Q: What does r2SCAN+rVV10 give for ZrO2:La,Ga (P21/c monoclinic), La on 6.25% and Ga on 6.25% of cation sites, compensating vacancies on 3.12% of O sites (zero external stress, random alloy modelled by one Zr28La2Ga2O62 SQS)?
A: The monoclinic β angle is 97.8 deg and the V per cation is 35.31 Å³.

Q: What does LAK on r2SCAN geometries give for an In atom (bonded to 5 O at 2.06 to 2.27 Å) (the lower in coupling of 2 such) in low-density amorphous structure of InGaZnO4 at 5.24 grams per cubic centimetre (pristine structure from quench run 5) (remark: such values missed their lab check, which had only other elements; a learned potential made the glass)?
A: The ¹¹⁵In quadrupolar coupling constant C_Q is 104 MHz.

Q: What does PBEsol+SOC + Landauer transport give for the fcc Ir(111) / 4 atomic planes of hcp Ti(0001) / fcc Ir(111) junction (listed from the bottom up, matched at 16:13:16 surface cells, strained by up to 1.8%, each crystal's close-packed rows turned from the last one's by 14° then 14°, the two leads twinned) (remark: the same calculation in r2SCAN missed its lab check on sharp joins of pure metals; an idealized interface)?
A: The area-normalized resistance is 2.28 fΩ m², the mean electron reflectivity is 80.9 % and the conductance per area from the Landauer formula is 0.3541 ×10¹⁵ S/m².

Q: What does r2SCAN+rVV10 give for a surface Ti atom (bonded to 6 O, and to F of the adsorbate; 1.5 Å below the adsorbate-free surface's top heavy atom) beside reacted F2 (split into 2 × F (on Ti)) on pristine anatase TiO2(101) (surface coverage 0.86 nm⁻²) (remark: other products may be lower)?
A: The shortest Ti–O bond is 1.87 Å, the largest bond length d(Ti–O) is 2.12 Å and the Ti(surface)-F(adsorbate) bond distance is 1.97 Å.

Task: estimate the HSE06 result for wurtzite GaN alloyed with Be and Sn at 12.5% and 12.5% of the cation sites, respectively (zero external stress, random alloy modelled by one Ga36Be6Sn6N48 SQS) (remark: this method missed its lab check).
Answer: calculated band gap Eg (counting any defect levels) 2.4 eV

Q: What does r²SCAN give for an H atom (neighbours Zn at 1.64 Å (which has 3 O), Zn at 1.78 Å (4 O); nearest O at 2.49 and 2.57 Å) at interstitial H (charge -1; as H on metal; nearest metals Zn at 1.6 Å, Zn at 1.8 Å, In at 2.9 Å, Zn at 3.0 Å and In at 3.3 Å) in amorphous multicomponent oxide with In, Ga and Zn cations in a mole ratio of 1:1:4 (remark: such values missed their lab check, which had only other elements; a learned potential made the glass; usually not the lowest form at this charge)?
A: The ²H quadrupole coupling C_Q (eQV_zz/h) is 0.061 MHz and the asymmetry parameter η of the electric field gradient tensor is 0.38.

Task: estimate the harmonic transition-state theory on RPBE//rev-vdW-DF2 result for the dissociation of Ti(N(CH3)2)* into Ti* and N(CH3)2* on Al-terminated Al3Ti(110) (remark: the program warned about an electronic state).
Answer: log₁₀ of the forward rate constant kf (s⁻¹) at 200 °C 3.7, log₁₀ of the forward rate constant kf (s⁻¹) at 300 °C 5.2, log₁₀ of the forward rate constant kf (s⁻¹) at 400 °C 6.4 and log10(k_rev/s⁻¹) at 300 °C, per site at unit coverages 9.3

Q: What does r2SCAN + one-dimensional multiphonon theory with HSE06 coupling give for Ru substituting for Al (RuAl) in sapphire (Al2O3) (total spin moment of 1 μB in the 0 charge state and 0 μB in the -1 charge state) (remark: from an extrapolated curve; other routes probably dominate; such values missed their lab check badly, and real capture can be far faster)?
A: The hole capture cross section by direct multiphonon emission at room temperature for the defect in charge state -1 is 2.8e-23 cm².